Computed values

r²SCAN+rVV10 gives PbTeSe3 in R3c a volumetric mass density of 5.92 g cm⁻³, a decomposition energy (negative if stable) of 81 meV atom⁻¹ and an E_coh per atom of 2.94 eV/atom.